With hybrid DFT (HSE06), we obtain for substitutional Cr on the vanadium site (8-fold site) in MgV$_{4}$O$_{10}$ (Amm2, orthorhombic) (12.5% Cr substitution) a total spin moment per cell of 5 μB and a highest spin moment of any atom of 0.955 μB.
With vdW-DF, we obtain for the (11-20) surface of Nb3WCN3 (P3m1) (7.3 Å film) (remark: doubtful: it includes the strain energy of another functional's geometry) a surface energy σ of 3.02 J/m².
With PET-OMat-S+D3(BJ) (machine-learned potential), we obtain for CuAgZnSiS4 (Pc) a cell volume per atom of 19.0 Å³/atom.
Calculations on the (11$\bar{2}$0) surface of Ba$_{2}$CaBiO$_{6}$ (R$\bar{3}$, rhombohedral) (slab thickness = 9.2 Å) with DFT (PBEsol) yield a calculated band gap E$_{g}$ of 0.00 eV.